{"compound": "CHCHCHCCHCH* dissociation to CHCHCCHCCH* + H* at the (100) surface of rhodium", "method": "RPBE//rev-vdW-DF2", "forward barrier Ea,fwd, referenced to the adsorbed reactant [eV]": 0.72}
{"compound": "SiH₂I₂* → SiHI₂* + H*, Ni/Si-terminated NiSi(111), 1.9 acac nm⁻² precoverage", "system": "1.54 nm² cell, acac: acetylacetonate", "method": "optB88-vdW//rev-vdW-DF2", "remark": "the same calculation in rev-vdW-DF2 missed its lab check on clean surfaces' barriers; a lower path may have been missed; the saddle is mainly another motion than the bond's breaking", "forward barrier Ea,fwd, referenced to the adsorbed reactant [eV]": 0.21, "reverse reaction barrier with respect to separately adsorbed products [eV]": 1.25, "TS energy vs. gas-phase reactant [eV]": -0.60}